With r²SCAN+U, we obtain for triclinic SnVO₄ (space group P1̄, No. 2) an average volume per atom of 10.8 Å3/atom.